TiO2 in non-crystalline form, one He atom, energetically preferred site in one glass model, centered 2.49 Å from the nearest atom of the unperturbed network, closest approach He–O at 2.52 Å / r²SCAN on r²SCAN+rVV10 geometries (remark: not checked against measurements; a learned potential made the glass) / solution energy (relative to the free gas, negative if bound): 0.15 eV